When scandium phosphide in P6₃/mmc is calculated with DFT (PBEsol), the density of states within about 0.2 eV of the Fermi level is 0.154 states/eV per atom.
We ran r2SCAN meta-GGA on PtNiSi in F4̄3m and found that its density of states within about 0.2 eV of the Fermi level is 0.587 states/eV per atom and its mean Fermi velocity is 6.908 10⁵ m/s.
We ran r2SCAN meta-GGA on copper in Fm3̄m and found that its density of states within about 0.2 eV of the Fermi level is 0.285 states/eV per atom and its mean Fermi velocity is 11.48 10⁵ m/s.
When Mo2N in I41/amd is calculated with DFT-LDA, the density of states within about 0.2 eV of the Fermi level is 0.675 states/eV per atom.
When AlBAsSb in R3m (+1.5% equibiaxial strain in (0001)) is calculated with r2SCAN meta-GGA, the density of states within about 0.2 eV of the Fermi level is 0.105 states/eV per atom, the energy relative to the unstrained cell is 3.280 meV/atom and the mean in-plane stress, positive in tension is 1.735 GPa.
When TaReMo₂P₄ in Pmm2 (-1% equibiaxial strain in (001)) is calculated with DFT (PBEsol), the density of states within about 0.2 eV of the Fermi level is 0.357 states/eV per atom.
We ran r2SCAN meta-GGA on InAu₂Sb in P6̄m2 (constrained to the InCu₂Sb lattice) and found that its density of states within about 0.2 eV of the Fermi level is 0.253 states/eV per atom and its mean Fermi velocity is 10.24 10⁵ m/s.
When MnZn in Pm3̄m is calculated with DFT (PBEsol), the density of states within about 0.2 eV of the Fermi level is 0.511 states/eV per atom, the mean Fermi velocity is 3.078 10⁵ m/s, the spin polarisation near the Fermi level is -49.77 %, the elastic constant C11 is 143.5 GPa, the elastic constant C12 is 129.4 GPa and the elastic constant C44 is 122.5 GPa.